First-principles data

According to r2SCAN meta-GGA, La2Ir7 (P63/mmc) has an average Bader charge of La of 1.60 e and an average Bader charge of Ir of -0.46 e.

According to r2SCAN meta-GGA, Li₅ThO₅ (C2/m) has an average Bader charge of Li of 0.90 e, an average Bader charge of Th of 2.66 e and an average Bader charge of O of -1.43 e.

According to r2SCAN meta-GGA, La₄PdIn (F4̄3m) has an average Bader charge of La of 0.79 e, an average Bader charge of Pd of -1.89 e and an average Bader charge of In of -1.25 e.

At the r2SCAN meta-GGA level, Y₂MgGa₂ (P4/mbm) shows an average Bader charge of Y of 1.52 e, an average Bader charge of Mg of 0.98 e and an average Bader charge of Ga of -2.01 e.

At the r2SCAN meta-GGA level, MnAs₄ (C2/m) shows an average Bader charge of Mn of 0.92 e and an average Bader charge of As of -0.23 e.

At the r2SCAN meta-GGA level, Sc₄Pd₃Cu (P4/mmm) shows an average Bader charge of Sc of 1.57 e, an average Bader charge of Pd of -1.62 e and an average Bader charge of Cu of -1.44 e.

According to r2SCAN meta-GGA, CuZn5 (P-62m) has an average Bader charge of Cu of -0.21 e and an average Bader charge of Zn of 0.04 e.

At the r2SCAN+rVV10 level, SrHgSnS₄ (Ama2) shows an average Bader charge of Sr of 1.59 e, an average Bader charge of Hg of 0.60 e, an average Bader charge of Sn of 1.60 e and an average Bader charge of S of -0.95 e.

According to r2SCAN meta-GGA, SrPtZn₂Al (Imm2) has an average Bader charge of Sr of 1.40 e, an average Bader charge of Pt of -2.10 e, an average Bader charge of Zn of -0.26 e and an average Bader charge of Al of 1.22 e.

At the r2SCAN meta-GGA level, Sc₃ZnO (P6₃/m) shows an average Bader charge of Sc of 1.33 e, an average Bader charge of Zn of -2.40 e and an average Bader charge of O of -1.52 e.

According to r2SCAN meta-GGA, Sr2LaPd4Sn3 (P-4m2) has an average Bader charge of Sr of 1.41 e, an average Bader charge of La of 1.34 e, an average Bader charge of Pd of -0.97 e and an average Bader charge of Sn of -0.09 e.

According to r2SCAN+U, Li₂Mn₃F₈ (P1̄) has an average Bader charge of Li of 0.92 e, an average Bader charge of Mn of 1.65 e and an average Bader charge of F of -0.85 e.

At the r2SCAN meta-GGA level, VNiGa₂ (P4/mmm) shows an average Bader charge of V of 0.63 e, an average Bader charge of Ni of -0.31 e and an average Bader charge of Ga of -0.16 e.

According to r2SCAN meta-GGA, HfPd₂Cu (Pmmn) has an average Bader charge of Hf of 1.79 e, an average Bader charge of Pd of -0.80 e and an average Bader charge of Cu of -0.19 e.

According to r2SCAN+U, NaBaMoF6 (P312) has an average Bader charge of Na of 0.90 e, an average Bader charge of Ba of 1.77 e, an average Bader charge of Mo of 2.16 e and an average Bader charge of F of -0.80 e.

At the r2SCAN meta-GGA level, Mn₂Pd₃Ge (C2/m) shows an average Bader charge of Mn of 0.86 e, an average Bader charge of Pd of -0.61 e and an average Bader charge of Ge of 0.12 e.

According to r2SCAN+rVV10, Li₂PtI₆ (R3̄) has an average Bader charge of Li of 0.90 e, an average Bader charge of Pt of 0.14 e and an average Bader charge of I of -0.32 e.

According to r2SCAN meta-GGA, Ti₂CrCu (P4/mmm) has an average Bader charge of Ti of 1.08 e, an average Bader charge of Cr of -0.96 e and an average Bader charge of Cu of -1.21 e.

According to r2SCAN+rVV10, Cs₂NaCmI₆ (Fm3̄m) has an average Bader charge of Cs of 0.87 e, an average Bader charge of Na of 0.86 e, an average QTAIM charge on Cm of 1.78 e and an average Bader charge of I of -0.73 e.

According to r2SCAN meta-GGA, SrCd₃Ti₄O₁₂ (Im3̄) has an average Bader charge of Sr of 1.62 e, an average Bader charge of Cd of 1.35 e, an average Bader charge of Ti of 2.35 e and an average Bader charge of O of -1.26 e.

At the r2SCAN+rVV10 level, Rb₂Te₅ (C2/m) shows an average Bader charge of Rb of 0.79 e and an average Bader charge of Te of -0.32 e.

At the r2SCAN+rVV10 level, C₁₁H₈F₇N₂O₃PS (Pc) shows an average Bader charge of C of 0.35 e, an average Bader charge of H of 0.15 e, an average Bader charge of P of 3.76 e, an average Bader charge of O of -1.40 e, an average Bader charge of N of -1.42 e and an average Bader charge of S of 3.51 e.

According to r2SCAN+rVV10, bismuth (I4/mmm) has an average Bader charge of Bi of 0.00 e.

At the r2SCAN meta-GGA level, BaNi₅Sb₂ (Immm) shows an average Bader charge of Ba of 1.17 e, an average Bader charge of Ni of -0.18 e and an average Bader charge of Sb of -0.13 e.

According to r2SCAN+U, MgCoGeO₄ (Imma) has an average Bader charge of Mg of 1.75 e, an average Bader charge of Co of 1.37 e, an average Bader charge of Ge of 2.49 e and an average Bader charge of O of -1.40 e.

At the r2SCAN meta-GGA level, Sr₃CaO₄ (Cmmm) shows an average Bader charge of Sr of 1.52 e, an average Bader charge of Ca of 1.55 e and an average Bader charge of O of -1.53 e.

At the r2SCAN meta-GGA level, Na₃RhPu₃S₈ (R3̄m) shows an average Bader charge of Na of 0.86 e, an average Bader charge of Rh of 0.65 e, an average Bader charge of Pu of 1.86 e and an average Bader charge of S of -1.10 e.

At the r2SCAN meta-GGA level, Zr₂Pd₃Au₂ (C2/m) shows an average Bader charge of Zr of 1.80 e, an average Bader charge of Pd of -0.60 e and an average Bader charge of Au of -0.89 e.

At the r2SCAN+U level, SrLa₃NiCoO₈ (Pm) shows an average Bader charge of Sr of 1.59 e, an average Bader charge of La of 2.11 e, an average Bader charge of Ni of 1.32 e, an average Bader charge of Co of 1.49 e and an average Bader charge of O of -1.34 e.

According to r2SCAN meta-GGA, CaPt2AlSi (I-4m2) has an average Bader charge of Ca of 1.45 e, an average Bader charge of Pt of -2.21 e, an average Bader charge of Al of 2.05 e and an average Bader charge of Si of 0.93 e.

At the r2SCAN+rVV10 level, PbSn₅Cl₁₂ (C2/m) shows an average Bader charge of Pb of 1.34 e, an average Bader charge of Sn of 1.35 e and an average Bader charge of Cl of -0.67 e.

According to r2SCAN meta-GGA, BaPt₂Al₂ (P2₁/c) has an average Bader charge of Ba of 1.34 e, an average Bader charge of Pt of -2.48 e and an average Bader charge of Al of 1.81 e.